Calculated properties

| Formula | Space group | Case | Functional | Remark | Surface formation energy [J m-2] |
|---|---|---|---|---|---|
| Sc₂V₂O₇(010) surface | C2/m, #12 | 13.3 Å film | DFT-LDA | doubtful: it includes the strain energy of another functional's geometry | 1.53 |
| Cs2GeSeTe | P21/m | (010) surface, 4.4 Å film | DFT (r2SCAN) | doubtful: it includes the strain energy of another functional's geometry | 0.12 |
| In₃Sn(111) surface | Pm3̄m, #221 | 8.1 Å film | PET-OMat-S (machine-learned potential) | - | 0.28 |
| Li₂NbF₆(112̄0) surface | P3̄1m, #162 | 9.9 Å film | DFT (PBEsol) | - | 0.93 |
| Ta4NbC5 | I4/m | (001) surface, 8.9 Å film | DFT (PBEsol) | - | 1.80 |
| Mg₄Ga₂N(110) surface | I4₁/amd, #141 | 6.0 Å film | DFT (PBEsol) | - | 1.23 |
| IrNi₄Zn₅(110) surface | P4/mmm, #123 | 6.2 Å film | DFT (r2SCAN) | doubtful: it includes the strain energy of another functional's geometry | 1.77 |
| GaAl₂PAs₂(100) surface | Immm, #71 | 3.6 Å film | vdW-DF3-opt2 | doubtful: it includes the strain energy of another functional's geometry | 0.61 |
| Hf5Rh4Cu | P4/mmm | (110) surface, 4.6 Å film | DFT (PBEsol) | - | 1.75 |
| HgZn₂SSe₂(010) surface | Cm, #8 | 8.0 Å film | WC | - | 0.39 |
| Mg₂Sc₂Ag₃(0001) surface | R3̄m, #166 | 14.2 Å film | BLYP | doubtful: it includes the strain energy of another functional's geometry | 0.52 |
| post-perovskite calcium stannate(110) surface | - | 12.0 Å film | r2SCAN+D3(BJ)-ATM | - | 1.88 |
| Cu₂Ru₃O₈(100) surface | C2/m, #12 | 9.4 Å film | DFT-LDA | doubtful: it includes the strain energy of another functional's geometry | 0.61 |
| NbGa(001) surface | I4₁/amd, #141 | 9.8 Å film | DFT (PBEsol) | - | 2.27 |
| LaScP₂(112̄0) surface | R3̄m, #166 | 11.9 Å film | PET-MAD-S 1.6 (machine-learned potential) | - | 1.33 |
| Cu₂SnP₂(101̄1) surface | P3̄m1, #164 | 8.8 Å film | DFT (PBEsol) | - | 0.59 |